With HSE06, we obtain for CuKH3 (P63/mmc, hexagonal) (remark: doubtful: the run may have ended in a false, metastable or unconverged electronic or spin state) a density of states within about 0.2 eV of the Fermi level of 0.150 states/eV per atom, a shear modulus (Hill average) of 17.24 GPa, a Young's modulus (Hill average) of 42.83 GPa, an elastic constant C11 of 42.99 GPa, an elastic constant C12 of 13.89 GPa and an elastic constant C13 of 2.53 GPa.